Computed values

formula & space group & system & method & remark & result \\
\hline
Ga8Sb7P & F-43m & - & LDA & - & calculated Eg 0.00 eV \\
monoclinic PbCO2Cl & C2/m, No. 12 & -1% isotropic strain within the (010) plane & HSE06 & - & calculated Eg 4.28 eV \\
monoclinic Ba4FeCuO6 (barium iron copper oxide) & C2/m, No. 12 & - & PBEsol & - & enthalpy of formation -2.18 eV per atom \\
monoclinic K2InCl5 (potassium indium chloride) & C2, No. 5 & lattice parameters set to K2InBr5 values & HSE06 & without LO-TO splitting & ω_max(Γ) 288 cm⁻¹ \\